Q: What does r2SCAN give for K2U2MoO10 (P21/c)?
A: The ΔHf is -2.84 eV atom⁻¹.

Task: estimate the r²SCAN+rVV10 result for FrSn2Cl5 (I4/mcm).
Answer: ΔHf -1.53 eV atom⁻¹

Q: What does r2SCAN give for La2MnNi3As4 (P-4m2)?
A: The ΔHf is -0.92 eV atom⁻¹.

Task: estimate the r2SCAN result for TaNb2Se4 (C2/m).
Answer: ΔHf -0.89 eV atom⁻¹

Task: estimate the r²SCAN+U result for RbV2(PO4)3 (C2).
Answer: ΔHf -2.52 eV atom⁻¹

Task: estimate the r2SCAN result for La8Ag2Al (C2/m).
Answer: ΔHf -0.17 eV atom⁻¹

Task: estimate the r2SCAN result for La2MoN4 (P21/c).
Answer: ΔHf -1.37 eV atom⁻¹

Task: estimate the r2SCAN result for vanadium digermanide (I4/mmm).
Answer: ΔHf -0.08 eV atom⁻¹

Task: estimate the r2SCAN result for Ca2Pt3Si5 (Ibam).
Answer: ΔHf -0.88 eV atom⁻¹

Q: What does r²SCAN+rVV10 give for HgGaSBr (P3m1)?
A: The ΔHf is -0.59 eV atom⁻¹.

Q: What does r2SCAN give for strontium thioaluminate (I422)?
A: The ΔHf is -1.67 eV atom⁻¹.

Q: What does r2SCAN give for Mg3Al7Si4O22 (Amm2)?
A: The ΔHf is -3.09 eV atom⁻¹.

Task: estimate the r2SCAN result for ZnIn2GaSn2 (Ibam).
Answer: ΔHf 0.12 eV atom⁻¹

Task: estimate the r2SCAN result for Y2AuSn3 (Fmmm).
Answer: ΔHf -0.55 eV atom⁻¹

Task: estimate the r2SCAN result for MoPt8 (I4/mmm).
Answer: ΔHf -0.19 eV atom⁻¹

Task: estimate the r2SCAN result for Cs3Cr2O8H (C2/m).
Answer: ΔHf -2.00 eV atom⁻¹

Task: estimate the r2SCAN result for Cu6NbVSe8 (P-42m).
Answer: ΔHf -0.59 eV atom⁻¹

Task: estimate the r2SCAN result for V2AuSn (I4/mmm).
Answer: ΔHf -0.18 eV atom⁻¹

Task: estimate the r2SCAN result for LaYNb (P4/nmm).
Answer: ΔHf 0.12 eV atom⁻¹

Task: estimate the r2SCAN result for bismuth(III) arsenate (Pmn21).
Answer: ΔHf -1.39 eV atom⁻¹
When BiAsO4 (phase not stated) is measured, the formation enthalpy is -795.21 kJ/mol, or -1.3736 eV/atom (298.15 K).

Task: estimate the r²SCAN+rVV10 result for Ce2NSBr2 (Pmc21).
Answer: ΔHf -2.04 eV atom⁻¹

Task: estimate the r²SCAN+rVV10 result for KAgBiCl6 (C2).
Answer: ΔHf -1.24 eV atom⁻¹

Task: estimate the r²SCAN+rVV10 result for KNa2Tl3Br6 (C2/m).
Answer: ΔHf -1.38 eV atom⁻¹

Task: estimate the r2SCAN result for ScTa2Fe9 (R-3m).
Answer: ΔHf -0.06 eV atom⁻¹

Q: What does r2SCAN give for Na3CaCe2S6 (C2/m)?
A: The ΔHf is -2.02 eV atom⁻¹.

Q: What does r2SCAN give for Ca2MgIn8 (P4/mmm)?
A: The ΔHf is -0.30 eV atom⁻¹.

Task: estimate the r²SCAN+rVV10 result for La2Sb5 (P21/m).
Answer: ΔHf -0.89 eV atom⁻¹

Q: What does r²SCAN+rVV10 give for C8H18N10S2 (P-1)?
A: The ΔHf is 0.05 eV atom⁻¹.

Task: estimate the r2SCAN result for Ta5Ru6Cu (Immm).
Answer: ΔHf -0.38 eV atom⁻¹

Q: What does r2SCAN give for Ca6Pd2AuN (P21/c)?
A: The ΔHf is -0.67 eV atom⁻¹.

Q: What does r2SCAN give for CaRh6Sn6 (Immm)?
A: The ΔHf is -0.55 eV atom⁻¹.

Q: What does r²SCAN+rVV10 give for TlGe3Br7 (C2/m)?
A: The ΔHf is -0.57 eV atom⁻¹.